Calculated properties

1. BaInO3 (Pm-3m, #221): DFT (r2SCAN) volumetric mass density 6.58 g/cm^3, ΔE vs. competing phases 140 meV per atom, cohesive energy per atom 4.60 eV atom⁻¹, DOS at EF 0.61 per eV per atom
2. CsCl-type ThBi: DFT (r2SCAN) volumetric mass density 11.85 g/cm^3, cohesive energy per atom 4.77 eV atom⁻¹, DOS at EF 0.517 per eV per atom
3. BaYCuFeO5 (P4mm, #99): DFT (r2SCAN) volumetric mass density 6.14 g/cm^3, ΔE vs. competing phases -7 meV per atom, cohesive energy per atom 5.65 eV atom⁻¹
4. LiNiO2 (C2/m): DFT (r2SCAN) volumetric mass density 4.89 g/cm^3, ΔE vs. competing phases 18 meV per atom, cohesive energy per atom 4.52 eV atom⁻¹, DOS at EF 0.14 per eV per atom; vs lab value: LiNiO2 (R-3m): density 4.78 g/cm³
5. Bi2In2Te5 (P-3m1): r2SCAN+rVV10 volumetric mass density 7.30 g/cm^3, ΔE vs. competing phases 74 meV per atom, cohesive energy per atom 2.82 eV atom⁻¹, DOS at EF 0.46 per eV per atom
6. ZrCrSi (Pnma, #62): DFT (r2SCAN) volumetric mass density 5.77 g/cm^3, ΔE vs. competing phases 25 meV per atom, cohesive energy per atom 5.25 eV atom⁻¹, DOS at EF 0.58 per eV per atom
7. calcium yttrium oxoborate (Ca4YO(BO3)3) (Cm, #8): DFT (r2SCAN) volumetric mass density 3.29 g/cm^3, ΔE vs. competing phases 2 meV per atom, cohesive energy per atom 6.54 eV atom⁻¹; vs lab value: density 3.31 g/cm³ (single crystal)
8. GaMoF6 (R-3, #148): r2SCAN+U volumetric mass density 4.56 g/cm^3, ΔE vs. competing phases -5 meV per atom
9. Mn3Al (I4/mmm, #139): DFT (r2SCAN) volumetric mass density 5.94 g/cm^3, ΔE vs. competing phases -24 meV per atom, cohesive energy per atom 3.51 eV atom⁻¹, DOS at EF 0.54 per eV per atom
10. LiNbO3-type ZnSnO3 (R3c): DFT (r2SCAN) volumetric mass density 6.86 g/cm^3, ΔE vs. competing phases 32 meV per atom, cohesive energy per atom 4.39 eV atom⁻¹
11. Na2MgGeO4 (P2/m): r2SCAN+U volumetric mass density 4.21 g/cm^3
12. NaSrYH6 (P3): DFT (r2SCAN) volumetric mass density 3.03 g/cm^3, ΔE vs. competing phases -1 meV per atom, cohesive energy per atom 2.94 eV atom⁻¹
13. KInO2 (R-3m, #166): r2SCAN+rVV10 volumetric mass density 5.40 g/cm^3, ΔE vs. competing phases -136 meV per atom, cohesive energy per atom 4.20 eV atom⁻¹
14. HfRuP (P-62m, #189): DFT (r2SCAN) volumetric mass density 11.57 g/cm^3, ΔE vs. competing phases 14 meV per atom, cohesive energy per atom 6.52 eV atom⁻¹, DOS at EF 0.70 per eV per atom
15. NaBeAsO4 (I-4, #82): DFT (r2SCAN) volumetric mass density 3.37 g/cm^3, ΔE vs. competing phases -64 meV per atom, cohesive energy per atom 4.81 eV atom⁻¹
16. LaMg5Hg2 (Immm): DFT (r2SCAN) volumetric mass density 5.67 g/cm^3, ΔE vs. competing phases 5 meV per atom, cohesive energy per atom 1.98 eV atom⁻¹, DOS at EF 0.38 per eV per atom
17. Ti5Ga4 (P63/mcm, #193): DFT-PBEsol volumetric mass density 6.16 g/cm^3, ΔE vs. competing phases 10 meV per atom, DOS at EF 1.17 per eV per atom
18. BaRh2Si9 (C2/c): DFT (r2SCAN) volumetric mass density 4.75 g/cm^3, ΔE vs. competing phases 11 meV per atom, cohesive energy per atom 4.97 eV atom⁻¹
19. anticotunnite dilithium oxide: DFT (r2SCAN) volumetric mass density 2.19 g/cm^3, ΔE vs. competing phases 89 meV per atom, cohesive energy per atom 3.89 eV atom⁻¹; vs lab value: Li2O (Fm-3m): density 2 g/cm³ (293 K); Li2O (cubic, Fm-3m): cohesive energy 4.04 eV per atom (atomization enthalpy at 298 K, thermochemical cycle)
20. Nb2Fe3Co (P63/mmc, #194): DFT (r2SCAN) volumetric mass density 8.40 g/cm^3, ΔE vs. competing phases 52 meV per atom, cohesive energy per atom 5.31 eV atom⁻¹, DOS at EF 1.12 per eV per atom
21. β-bismuth(I) iodide: r2SCAN+rVV10 volumetric mass density 6.89 g/cm^3, ΔE vs. competing phases 12 meV per atom, cohesive energy per atom 2.33 eV atom⁻¹
22. Mg5O4(OH)2 (R-3m, #166): r2SCAN+rVV10 volumetric mass density 3.25 g/cm^3, ΔE vs. competing phases 12 meV per atom, cohesive energy per atom 4.96 eV atom⁻¹
23. Pt7Cu (Fm-3m, #225): DFT (r2SCAN) volumetric mass density 19.95 g/cm^3, ΔE vs. competing phases -10 meV per atom, cohesive energy per atom 5.52 eV atom⁻¹, DOS at EF 1.17 per eV per atom; vs lab value: density 19.958 g/cm³ (kitagohaite, Ca7Ge type, calculated from X-ray cell)
24. C14 NbMn2: DFT (r2SCAN) volumetric mass density 7.65 g/cm^3, ΔE vs. competing phases -38 meV per atom, cohesive energy per atom 4.35 eV atom⁻¹, DOS at EF 0.78 per eV per atom
25. LaCuAl3 (I4mm): DFT (r2SCAN) volumetric mass density 4.81 g/cm^3, ΔE vs. competing phases -30 meV per atom, cohesive energy per atom 4.24 eV atom⁻¹, DOS at EF 0.27 per eV per atom
26. bismuth indate (BiInO3) (Pna21, #33): r2SCAN+rVV10 volumetric mass density 8.87 g/cm^3, ΔE vs. competing phases 20 meV per atom, cohesive energy per atom 4.36 eV atom⁻¹
27. pyrite-type MgSe2: r2SCAN+rVV10 volumetric mass density 4.53 g/cm^3, ΔE vs. competing phases -23 meV per atom, cohesive energy per atom 3.40 eV atom⁻¹
28. YTa3N6 (P21/m, #11): DFT (r2SCAN) volumetric mass density 10.47 g/cm^3, ΔE vs. competing phases 58 meV per atom, cohesive energy per atom 7.05 eV atom⁻¹
29. MgSnN2 (I-42d): DFT (r2SCAN) volumetric mass density 5.10 g/cm^3, cohesive energy per atom 4.10 eV atom⁻¹
30. Li4Fe3AlO8 (R-3m, #166): r2SCAN+U volumetric mass density 4.10 g/cm^3, ΔE vs. competing phases 34 meV per atom
31. ZrMo3N4 (Pm-3m, #221): DFT (r2SCAN) volumetric mass density 8.40 g/cm^3, ΔE vs. competing phases 323 meV per atom, cohesive energy per atom 5.81 eV atom⁻¹, DOS at EF 0.49 per eV per atom
32. CdPtSeO6 (P-31c, #163): r2SCAN+rVV10 volumetric mass density 7.68 g/cm^3, ΔE vs. competing phases 30 meV per atom, cohesive energy per atom 3.91 eV atom⁻¹